Q: What does BEEF-vdW give for an As dopant on a Te site (As_Te) (6-fold site) in ZnYCsTe3 (#63) (substituted fraction x = 1/18)?
A: The theoretical largest E_g near the Fermi energy is 1.412 eV and the theoretical E_LUMO − E_HOMO is 0.000 eV.

Task: estimate the GGA-PBEsol result for a neutral Mo vacancy (site 2 of 2) in TiTaMo4 (Cmmm) (36-atom cell).
Answer: average DOS within approximately ±0.4 eV of the Fermi level 0.725 states/eV per atom

Q: What does PET-OMat-S (machine-learned potential) give for a neutral Ni vacancy (next to 6 Ge, 4 Ni and 1 Pt) in PdNi5PtGe4 (P3m1) (33-atom cell, from the pure elements)?
A: The E_f is 0.73 eV.

Q: What does r²SCAN give for Ga substituting for Ge in La2Co2GeSi (P4mm) (1 in 4)?
A: The average DOS within approximately ±0.4 eV of the Fermi level is 0.701 states/eV per atom, the spin polarization near the Fermi level is 0.81 %, the net magnetic moment of the simulation cell (spin only) is 4.259 Bohr magnetons and the highest spin moment of any atom is 0.767 Bohr magnetons.